rVV10 run on CoAsO4 (No. 12) finished: softest optical mode frequency at q = 0 (negative if unstable) = 214.4 cm^-1
DFT (PBEsol) run on SnAl2Te (No. 122) finished: softest optical mode frequency at q = 0 (negative if unstable) = 53.26 cm^-1
PET-OMAD-S (machine-learned potential) run on Ge8SiC (No. 44), biaxially strained by -3.6% in the (001) plane finished: softest optical mode frequency at q = 0 (negative if unstable) = 52.90 cm^-1
DFT (PBEsol) run on AlKRbF5 (No. 47), +4.5% [010]/[100] shear strain finished: softest optical mode frequency at q = 0 (negative if unstable) = 70.74 cm^-1, orientationally averaged electronic relative permittivity εr,∞ = 1.911, directionally averaged long-wavelength refractive index = 1.383
DFT (PBEsol) run on Fe2BaSi2N (No. 139) finished: softest optical mode frequency at q = 0 (negative if unstable) = 126.0 cm^-1
DFT (PBEsol) run on ordered Cd0.2Hg0.8Se (No. 82) finished: softest optical mode frequency at q = 0 (negative if unstable) = 24.30 cm^-1, direction-averaged lattice contribution to the thermal conductivity at 300 K = 0.939 W/(m·K), lattice thermal conductivity κ⊥ (normal to c) at 300 K = 0.965 W/(m·K), lattice thermal conductivity κL along c at 300 K = 0.886 W/(m·K), κl,avg (300 K, no isotope scattering) = 0.941 W/(m·K)
CHGNet 0.3.0 (machine-learned potential) run on Ag3PS4 (No. 31) finished: softest optical mode frequency at q = 0 (negative if unstable) = 15.27 cm^-1
MACE-MPA-0 (machine-learned potential) run on InAgPdMg (No. 216) finished: softest optical mode frequency at q = 0 (negative if unstable) = 84.50 cm^-1